Simulation summary

formula & system & method & remark & work function Φ [eV] \\
\hline
NbS$_4$W & nanosheet, +3.6% in-plane biaxial strain & DFT (PBE) & - & 6.00 \\
HfNbS$_4$ & nanosheet, +2% in-plane biaxial strain & DFT (LDA) & - & 5.60 \\
Nb$_2$Se$_6$Ta & nanosheet & DFT (PBE) & - & 4.96 \\
SnGe2TeS2Se3 & sheet, on the lattice of SnPt2TeS2Se3 & DFT (PBE) & doubtful & 5.68 \\
S$_4$SnW & nanosheet & DFT (r2SCAN) & - & 5.65 \\
NbS$_2$ (niobium disulfide) & nanosheet & DFT (PBE) & - & 5.29 \\
Fe$_2$SeTe & nanosheet & RPBE & doubtful & 4.58 \\
MoTe$_4$Ti & nanosheet & DFT (PBEsol) & doubtful & 4.89 \\
GeSSe & nanosheet & DFT (PBEsol) & doubtful & 5.55 \\
O$_6$SW & nanosheet & DFT (PBE) & doubtful & 8.52 \\
HfSeTe & nanosheet & DFT (r2SCAN) & doubtful & 4.83 \\
MoS$_4$Ta & nanosheet & DFT (PBEsol) & - & 5.98 \\
TaWS2Se2 & sheet & DFT (PBEsol) & doubtful & 5.72 \\
CSiSnZr & nanosheet, keeping the PbSiCSn lattice & PW91 & doubtful & 4.50 \\
FeSe (iron selenide) & nanosheet, +1% in-plane biaxial strain & DFT (LDA) & doubtful & 4.39 \\
HfS$_4$V & nanosheet, keeping the HfVSe$_4$ lattice & DFT (PBEsol) & - & 5.97 \\
PdTaNbSe6 & sheet & DFT (PBE) & - & 5.13 \\
Se$_4$SnTi & nanosheet & DFT (PBEsol) & - & 5.83 \\
NbPtS$_4$ & nanosheet, +4.8% in-plane biaxial strain & vdW-DF-C09 & - & 5.51 \\
Re$_2$S$_3$Se & nanosheet & DFT (PBE) & doubtful & 4.65 \\
HfSe$_4$V & nanosheet & HSEsol & doubtful: this k-mesh is coarse for a metal & 5.89 \\
HfTe$_4$W & nanosheet & DFT (LDA) & - & 4.80 \\
TaS$_2$ (tantalum disulfide) & nanosheet & DFT (r2SCAN) & - & 5.14 \\
IrO$_2$ (iridium oxide) & nanosheet, +0.5% in-plane biaxial strain & r2SCAN+SOC & - & 6.60 \\
HfSe$_4$Sn & nanosheet, keeping the HfSnS$_4$ lattice & DFT (PBE) & - & 5.54 \\
Mo$_3$SeTe$_7$W & nanosheet, +0.5% in-plane biaxial strain & DFT (PBE) & doubtful & 3.75 \\
SSeTi & nanosheet, in-plane uniaxial ε = +2.4%, ⊥ shortest lattice translation & DFT (r2SCAN) & - & 5.59 \\
Ru$_3$Se$_4$ & nanosheet & DFT (PBEsol) & - & 4.25 \\
CuO (cupric oxide) & nanosheet & hybrid DFT (HSE06) & doubtful: this k-mesh is coarse for a metal & 5.40 \\
MoS$_6$TaW & nanosheet, -1.2% in-plane biaxial strain & rev-vdW-DF2 & - & 5.93 \\
MoTe$_4$W & nanosheet & DFT (PBEsol) & - & 4.45 \\
TiSnS3Se & sheet & DFT (PBE) & doubtful & 6.06 \\